DFT results

[DFT (r2SCAN)] Ba2 Ca1 Nb1 O6 (space group C2/m), uniaxial [100] strain of -4.5%, laterally clamped: mean density of states in a window of roughly ±0.2 eV centred on EF = 0.938 states/eV per atom, ΔE vs. the undeformed cell = 20.26 meV per atom, tension-positive uniaxial stress = -9.832 GPa
[r2SCAN+SOC] In4BSb5 (space group R3m) (remark: doubtful: it includes the strain energy of another functional's geometry): ΔEf = 0.05 eV atom⁻¹
[r2SCAN+rVV10] Nb8Ni3Ru (space group C2/m): ΔEf = -0.08 eV atom⁻¹
[DFT (r2SCAN)] C1 N4 Si2 (space group Aea2), biaxially strained by +1% in the (001) plane, cell otherwise fixed: static εr = 6.3